First-principles data

r²SCAN+rVV10 run on single Sb atom adsorbed at an A-type, square-microfaceted step of Ag(111) (remark: this method missed its lab check on barriers) finished: hopping barrier on the upper terrace = 0.082 eV, hopping barrier along the step's foot = 0.398 eV, barrier for descending the step by a hop, from its upper edge = 0.671 eV, Ehrlich-Schwoebel barrier by a hop (descent saddle less terrace saddle) = 0.494 eV, barrier for descending the step by exchange, from its upper edge = 0.064 eV, Ehrlich-Schwoebel barrier by exchange (descent saddle less terrace saddle) = -0.112 eV
RPBE run on one adsorbed iridium atom at a step with a triangular microfacet (B type) on the (0001) surface of hafnium (remark: the same calculation in r2SCAN+rVV10 missed its lab check on barriers; the adatom is metastable, as it's lower once it enters or rearranges the surface) finished: hopping barrier on the upper terrace = 0.323 eV, hopping barrier along the step's foot = 0.227 eV, Ehrlich-Schwoebel barrier by exchange (descent saddle less terrace saddle) = 0.245 eV